First-principles data

According to r2SCAN, of the electrons alone, at long wavelengths, NaBO2 [P21/c] has an optical refractive index of 1.466 and an optical birefringence of 0.132. As measured, NaBO2 (R-3c) has a refractive index of 1.461 (at 589 nm, least principal value).
At the PBEsol, Reuss's bound at 300 K level, LaB2C4 [Cc] shows a bulk modulus in the Reuss approximation at 300 K calculated with the PBEsol functional of 131.6 GPa.
At the PBEsol level, PrSn3 [Pm-3m] shows a crystal density of 7.85 g/cc and a DOS at EF of 0.64 per eV per atom.
At the r2SCAN level, Li2MgSiPo4 [I-4] shows a formation enthalpy of -0.51 eV per atom.
At the r2SCAN level, LiMgAgZn intermetallic [F-43m] shows a resistivity ρ at 300 K of 5.9 μΩ·cm.
At the r2SCAN+rVV10, averaged at 300 K level, CuBr-IV shows an average hole effective mass of 1.51 m_e. When CuBr (F-43m) is measured, the hole mass is 1.4 m_e (from emission band temperature shift, exciton-electron collision emission).
According to r2SCAN, potassium magnesium silver antimonide (K2Mg3AgSb3) [P-6] has a decomposition energy (negative if stable) of 50 meV/atom and an E_coh per atom of 2.48 eV per atom.
At the r2SCAN level, CdI2-type MgI2 shows a conduction-band effective mass of 0.52 m_e.